DFT results

Ba3CrO6 (Cmc2_1), electron carriers / HSE06 with spin–orbit coupling (remark: The electrons are so heavy that they may hop rather than move in bands, which the calculation assumes) / S (300 K, doping 1e+18 cm⁻³): -762 uV/K / S (300 K, doping 1e+19 cm⁻³): -564 uV/K / S (300 K, doping 1e+20 cm⁻³): -366 uV/K / S (300 K, doping 1e+21 cm⁻³): -172 uV/K
NaSi3BO8 (P-1), p-type conduction / HSE06 with spin–orbit coupling (remark: The holes are so heavy that they may hop rather than move in bands, which the calculation assumes) / S (300 K, doping 1e+18 cm⁻³): 742 uV/K / S (300 K, doping 1e+19 cm⁻³): 544 uV/K / S (300 K, doping 1e+20 cm⁻³): 345 uV/K / S (300 K, doping 1e+21 cm⁻³): 144 uV/K